Simulation summary

Calculations on clean NiAl(110) with adsorbed N2H4 (molecularly adsorbed at 1.08 per nm²) with r2SCAN+rVV10 (remark: this method missed its lab check) yield an adsorption energy (negative if bound) of -1.18 eV.
Calculations on Ruddlesden-Popper-type Sr4Ti3O10 ((001) film clamped to the lattice of SrVO3, space group Cmce) with r2SCAN+rVV10 (remark: not checked against measurements) yield a share of O in the valence band edge of 0.97 and a share of Ti in the conduction band edge of 0.95.
Calculations on gaseous ZnCl(StBu) (name: (tert-butanethiolato)chlorozinc) with binary-encounter-Bethe (BEB) theory on Hartree-Fock orbitals with an ωB97M-V threshold (remark: not checked against measurements) yield an electron-impact ionization rate coefficient (Maxwellian electrons, kT = 2 eV) of 5e-16 m³/s, an electron-impact ionization rate coefficient (Maxwellian electrons, kT = 3 eV) of 3.9e-15 m³/s, an electron-impact ionization rate coefficient (Maxwellian electrons, kT = 5 eV) of 2.6e-14 m³/s and an electron-impact ionization rate coefficient (Maxwellian electrons, kT = 10 eV) of 1.3e-13 m³/s.
Calculations on the gas-phase reaction SbMe2(NH2) → SbMe2 + NH2 with a collision-limit estimate on ωB97M(2)//PBE0-D3(BJ) (remark: not checked against measurements) yield a log10 of an upper bound on the high-pressure rate constant in s⁻¹ (200 °C) of -13.3, a log10 of an upper bound on the high-pressure rate constant in s⁻¹ (300 °C) of -8.0 and a log10 of an upper bound on the high-pressure rate constant in s⁻¹ (400 °C) of -4.2.
With transition-state theory on rev-vdW-DF2//r2SCAN+rVV10, we obtain for the reaction Si2H6(g) → Si2H5* + H* (dissociative adsorption; Si2H5 goes to the Ge atom and H to the Si atom) at two bonded surface atoms (bare Si and bare Ge) on otherwise H-covered Si(110) (1.25 nm² cell) (remark: r2SCAN+rVV10 missed its lab check on barriers) a log10 of the rate of crossing the barrier in s⁻¹ (from the gas at 1 Torr, per free site, 400 °C) of 1.0, a log10 of the rate of crossing the barrier in s⁻¹ (from the gas at 1 Torr, per free site, 600 °C) of 1.2, a log10 of the rate of crossing the barrier in s⁻¹ (from the gas at 1 Torr, per free site, 800 °C) of 1.3, a log10 of the rate of crossing the barrier in s⁻¹ (from the gas at 1 Torr, per free site, 1000 °C) of 1.5, a log10 of the rate constant of crossing the barrier in s⁻¹ (from the adsorbed state, 400 °C) of 9.0 and a log10 of the rate constant of crossing the barrier in s⁻¹ (from the adsorbed state, 600 °C) of 9.7.
With transition-state theory on ωB97M-V//r2SCAN+rVV10, we obtain for bis(ethylcyclopentadienyl)ruthenium adsorbed on 4H-SiC(0001) with 1 ML of H (one atop each surface Si) (10 Pa gas pressure, 0.98 nm² cell) (remark: not checked against measurements; crowded by its periodic images; on the hexagonally stacked one of this polytype's two terraces) a log10 of the equilibrium fractional coverage by the intact molecule, ignoring reactions (250 °C) of -6.2.
With HSE06, we obtain for O on Se's site beside a vacancy of Se in the same plane in free-standing monolayer 2H-WSe2 a most stable charge with Fermi level in mid gap of 0.00 e, a highest stable charge of 0.00 e and a lowest stable charge of -1 e.
With HSE06, we obtain for low-density a-InGaZnO4 (5.24 g/cm³) with interstitial H (model 8 (168 atoms/cell), Fermi level at E_C, reservoir ½H2) (remark: a learned potential made the glass; not checked against measurements; includes a lasting rearrangement of the glass) a formation energy at the most stable site (charge -1, as a hydroxyl beside two trapped electrons) of 0.16 eV.
With r2SCAN-D4/SMD//B3LYP-D4 with no outer waters and a literature proton hydration energy, we obtain for the aqueous equilibrium [Ru(SO4)(H2O)5]⁺ ⇌ [Ru(SO4)(OH)(H2O)4] + H⁺ (ligand, in any protonation state: sulfate) (remark: the same calculation in ωB97M-V/SMD missed its lab check; the method's mean absolute error on like measurements is 4.0 log units) a pKa at 25 °C of -0.8.
Calculations on the gas-phase reaction SiF3(NH2) → SiF3 + NH2 with a collision-limit estimate on ωB97M-V//PBE0-D3(BJ) (remark: not checked against measurements) yield a log10 of an upper bound on the high-pressure rate constant in s⁻¹ (200 °C) of -37.6, a log10 of an upper bound on the high-pressure rate constant in s⁻¹ (300 °C) of -27.9 and a log10 of an upper bound on the high-pressure rate constant in s⁻¹ (400 °C) of -21.1.
Calculations on a free-standing 1.21 nm thick (110) film of Rh [Fm-3m] (9 atomic layers, 300 K, current along [001]) with PBEsol + non-self-consistent spin-orbit coupling on rescaled r2SCAN geometries (remark: not checked against measurements; functionals differ widely on its moments) yield a ballistic conductance per width of 22.1 G₀/nm, a ballistic conductance per cross-sectional area of 1.42 ×10¹⁵ S/m², a ratio to the bulk's ballistic conductance per area of 0.606 and a ratio to the bulk's conductivity (at the same constant relaxation time) of 0.322.
With r2SCAN-D4//ωB97X-D3(BJ), we obtain for the gas-phase dissociative ionization e⁻ + SnF(NH2)3 → Sn(NH2)3 + F⁺ + 2 e⁻ (remark: not checked against measurements) a thermochemical threshold energy at 0 K of 22.38 eV.